Q: What does r2SCAN+rVV10 give for In4BiTe2 (space group C2/m)?
A: The elastic constant C46 is 5.0 GPa.

Task: estimate the r2SCAN+rVV10 result for CsSCN (space group Pnma).
Answer: elastic constant C11 21.1 GPa, elastic constant C12 8.6 GPa, elastic constant C13 18.0 GPa, elastic constant C22 29.7 GPa, elastic constant C23 7.0 GPa and elastic constant C33 33.9 GPa

Task: estimate the r2SCAN meta-GGA result for Ba4Mg3In2 (space group C2/m).
Answer: elastic constant C11 19.2 GPa, elastic constant C12 13.2 GPa, elastic constant C13 11.6 GPa, elastic constant C22 39.0 GPa, elastic constant C23 15.5 GPa and elastic constant C33 27.0 GPa

Task: estimate the r2SCAN meta-GGA result for La6RhIr2Pt (space group R3).
Answer: elastic constant C11 72.4 GPa, elastic constant C12 39.8 GPa, elastic constant C13 37.2 GPa, elastic constant C33 68.9 GPa, elastic constant C44 22.2 GPa and elastic constant C14 -0.7 GPa

Q: What does r2SCAN meta-GGA give for Sr5Ti2N6 (space group P-1)?
A: The elastic constant C45 is 5.8 GPa, the elastic constant C46 is -5.9 GPa and the elastic constant C56 is -0.2 GPa.

Q: What does r2SCAN meta-GGA give for MnNi3Zn4 (space group Immm)?
A: The elastic constant C11 is 170 GPa, the elastic constant C12 is 148 GPa, the elastic constant C13 is 128 GPa, the elastic constant C22 is 200 GPa, the elastic constant C23 is 90.5 GPa and the elastic constant C33 is 207 GPa.

Task: estimate the r2SCAN+rVV10 result for MgSO4·5H2O (space group P-1).
Answer: elastic constant C45 -2.8 GPa, elastic constant C46 -3.9 GPa and elastic constant C56 -0.9 GPa

Task: estimate the r2SCAN+rVV10 result for La4NSe2S (space group P2/m).
Answer: elastic constant C44 65.8 GPa, elastic constant C55 62.9 GPa, elastic constant C66 49.2 GPa, elastic constant C15 -23.6 GPa, elastic constant C25 24.7 GPa and elastic constant C35 0.0 GPa

Q: What does r2SCAN meta-GGA give for SrAuAl2 (space group Cmcm)?
A: The elastic constant C11 is 142 GPa, the elastic constant C12 is 29.9 GPa, the elastic constant C13 is 55.4 GPa, the elastic constant C22 is 82.9 GPa, the elastic constant C23 is 16.1 GPa and the elastic constant C33 is 109 GPa.

Q: What does r2SCAN meta-GGA give for InAlP2 (space group P-4m2)?
A: The elastic constant C11 is 145 GPa, the elastic constant C12 is 33.6 GPa, the elastic constant C13 is 60.3 GPa, the elastic constant C33 is 114 GPa, the elastic constant C44 is 54.1 GPa and the elastic constant C66 is 28.4 GPa.

Task: estimate the r2SCAN+U result for Sr2CoO3Cl (space group P2_1/m).
Answer: elastic constant C11 102 GPa, elastic constant C12 89.9 GPa, elastic constant C13 44.9 GPa, elastic constant C22 147 GPa, elastic constant C23 39.7 GPa and elastic constant C33 79.8 GPa

Q: What does r2SCAN meta-GGA give for Cu4AgBi (space group F-43m)?
A: The elastic constant C11 is 158 GPa, the elastic constant C12 is 90.8 GPa and the elastic constant C44 is 42.9 GPa.

Q: What does r2SCAN meta-GGA give for La4AgAu3 (space group Pmm2)?
A: The elastic constant C44 is 26.2 GPa, the elastic constant C55 is 2.9 GPa and the elastic constant C66 is 26.3 GPa.

Task: estimate the r2SCAN meta-GGA result for Ca3NiAl3Sn2 (space group P-62m).
Answer: elastic constant C11 107 GPa, elastic constant C12 34.7 GPa, elastic constant C13 38.5 GPa, elastic constant C33 111 GPa and elastic constant C44 58.7 GPa

Q: What does r2SCAN meta-GGA give for beta-Li2SO4?
A: The elastic constant C11 is 70.7 GPa, the elastic constant C12 is 35.2 GPa, the elastic constant C13 is 21.4 GPa, the elastic constant C22 is 78.7 GPa, the elastic constant C23 is 27.4 GPa and the elastic constant C33 is 55.9 GPa.

Q: What does r2SCAN meta-GGA give for Hf3ZrZn8 (space group P3m1)?
A: The elastic constant C11 is 221 GPa, the elastic constant C12 is 70.1 GPa, the elastic constant C13 is 69.8 GPa, the elastic constant C33 is 218 GPa, the elastic constant C44 is 73.7 GPa and the elastic constant C14 is -0.3 GPa.

Q: What does r2SCAN meta-GGA give for Ca2Pd6P (space group C2/m)?
A: The elastic constant C44 is 22.7 GPa, the elastic constant C55 is 37.6 GPa, the elastic constant C66 is 33.1 GPa, the elastic constant C15 is 3.4 GPa, the elastic constant C25 is 1.5 GPa and the elastic constant C35 is 1.9 GPa.

Task: estimate the r2SCAN meta-GGA result for YCoZn2 (space group Cmcm).
Answer: elastic constant C44 41.0 GPa, elastic constant C55 79.0 GPa and elastic constant C66 37.9 GPa

Task: estimate the r2SCAN+rVV10 result for C22H26N4O4 (space group P-1).
Answer: elastic constant C24 -1.4 GPa, elastic constant C25 -2.7 GPa, elastic constant C26 -2.1 GPa, elastic constant C34 6.9 GPa, elastic constant C35 -22.5 GPa and elastic constant C36 -5.1 GPa

Task: estimate the r2SCAN+rVV10 result for C14H12CoF2O6 (space group P2_1/c).
Answer: elastic constant C44 9.6 GPa, elastic constant C55 10.6 GPa, elastic constant C66 8.7 GPa, elastic constant C15 12.0 GPa, elastic constant C25 1.3 GPa and elastic constant C35 3.9 GPa

Task: estimate the r2SCAN meta-GGA result for Ir3Te4S2 (space group C2/m).
Answer: elastic constant C44 62.9 GPa, elastic constant C55 64.2 GPa, elastic constant C66 54.1 GPa, elastic constant C15 -12.0 GPa, elastic constant C25 7.8 GPa and elastic constant C35 4.1 GPa

Task: estimate the r2SCAN meta-GGA result for Zr3As (space group P42/n).
Answer: elastic constant C16 -2.7 GPa

Q: What does r2SCAN meta-GGA give for SrCoN3 (space group C2/m)?
A: The elastic constant C11 is 98.6 GPa, the elastic constant C12 is 28.6 GPa, the elastic constant C13 is 29.3 GPa, the elastic constant C22 is 58.7 GPa, the elastic constant C23 is 40.9 GPa and the elastic constant C33 is 154 GPa.

Q: What does r2SCAN meta-GGA give for Tb2Rh3Sn5 (space group Cmc2_1)?
A: The elastic constant C44 is 38.1 GPa, the elastic constant C55 is 54.9 GPa and the elastic constant C66 is 47.7 GPa.